Simulation summary

With scalar-relativistic CCSD(T), we obtain for a pair of neutral Cs and Hg atoms in vacuum (lowest-energy state found, zero impact parameter, as a function of c.m. collision energy) (remark: not checked against measurements) a distance of closest approach (at 1000 eV) of 0.787 Å and a distance of closest approach (at 3000 eV) of 0.577 Å.
Calculations on K on Sn's site in α-SnO (P4/nmm) with HSE06 + a hydrogenic model with r2SCAN's band mass (remark: an unsure finite-size correction; this method missed its lab check) yield a transition level above valence band (0/-1) of 0.11 eV and a transition level below conduction band (0/-1) of 0.23 eV.
Calculations on OSiO_ad → SiO_ad + O_ad on RhSi(011) (MnP-type, Si-terminated, axes b < a < c) with RPBE//rev-vdW-DF2 (remark: the top lies below the separated reactants or products) yield an activation barrier from the adsorbed reactant of 1.20 eV.
Calculations on the gas-phase reaction WCl6 → WCl5 + Cl with rev-vdW-DF2//PBE0-D3(BJ) (remark: spin-orbit coupling is treated only roughly) yield a reaction enthalpy at 298 K of 258.3 kJ/mol.